{"compound": "BiSb2Se4", "space_group": "Cmcm, orthorhombic", "method": "HSE06", "calculated E_gap [eV]": 0.00}
{"compound": "Ba(BrO3)2", "space_group": "Fdd2, orthorhombic", "method": "HSE06", "calculated E_gap [eV]": 6.07}
{"compound": "NdNiIn4", "space_group": "Cmcm", "method": "r2SCAN", "remark": "4f levels left out", "calculated E_gap [eV]": 0.00}
{"compound": "Cu16Hg7SnGe8S32", "space_group": "Cm, monoclinic", "method": "r2SCANh", "calculated E_gap [eV]": 1.24}
{"compound": "AsS2", "space_group": "C2, monoclinic", "method": "HSE06", "calculated E_gap [eV]": 2.51}
{"compound": "Cs2GaF5", "space_group": "P4/mmm", "method": "HSE06", "calculated E_gap [eV]": 7.78}
{"compound": "ZnInGaSe4", "space_group": "I-4, tetragonal", "method": "HSE06", "calculated E_gap [eV]": 2.25}
{"compound": "BaV2O6", "space_group": "C222, orthorhombic", "method": "r2SCAN", "calculated E_gap [eV]": 3.13}
{"compound": "LBO (LiB3O5)", "space_group": "Pna21", "method": "HSE06", "calculated E_gap [eV]": 8.35, "experiment": "optical gap = 8.0 eV (single crystal, absorption edge at 155 nm)"}
{"compound": "rhombohedral alite (Ca3SiO5)", "method": "r2SCAN", "calculated E_gap [eV]": 3.82}
{"compound": "Ca26MgF54", "space_group": "Fm-3m", "method": "HSE06", "calculated E_gap [eV]": 9.36}
{"compound": "Ca3Pd2Zn2P4", "space_group": "P-3m1", "method": "HSE06", "calculated E_gap [eV]": 0.00}
{"compound": "Y2SiSe", "space_group": "I41/amd", "method": "r2SCAN", "calculated E_gap [eV]": 0.00}
{"compound": "La10S19", "space_group": "P4_2/n, tetragonal", "method": "HSE06", "calculated E_gap [eV]": 1.37}
{"compound": "orthorhombic BiSbSe3", "method": "HSE06", "calculated E_gap [eV]": 1.32}
{"compound": "SrAlSiN3", "space_group": "P2_1, monoclinic", "method": "DD-r2SCANH with spin-orbit coupling", "calculated E_gap [eV]": 5.45}
{"compound": "ScInSe3", "space_group": "Fddd", "method": "HSE06", "calculated E_gap [eV]": 1.45}
{"compound": "(NO2)2(S3O10)", "space_group": "Cc, monoclinic", "method": "HSE06", "calculated E_gap [eV]": 4.03}
{"compound": "CrB-type VB", "method": "r2SCAN+rVV10", "calculated E_gap [eV]": 0.00, "experiment": "band gap = 0 eV (metallic, no gap)"}
{"compound": "CaBe2N2", "space_group": "I4/mcm, tetragonal", "method": "HSE06", "calculated E_gap [eV]": 3.68}
{"compound": "Ni2FeO4", "space_group": "Fd-3m", "method": "r2SCAN", "calculated E_gap [eV]": 0.00}
{"compound": "Ag7Zn16InB8O32", "space_group": "I-42m", "method": "r2SCANh", "calculated E_gap [eV]": 1.29}
{"compound": "Rb2AgAu3I8", "space_group": "C2/c", "method": "HSE06", "calculated E_gap [eV]": 1.15}
{"compound": "Bi2OTe2", "space_group": "P4/nmm", "method": "r2SCAN+rVV10", "calculated E_gap [eV]": 0.61}